When AcRbS2 (space group P63/mmc, hexagonal) is calculated with HSE, the volume is 33.0 Å³ per atom.